Crystal & Space group & Theory & net magnetic moment μ [Bohr magnetons per atom] & experiment \\
\hline
CrAs & P6$_3$/mmc & r2SCAN & 0.00 & CrAs (zincblende, F-43m): saturation moment per atom = 1.5 μB (film, 300 K, epitaxial on GaAs(001), field in plane, SQUID magnetometry) \\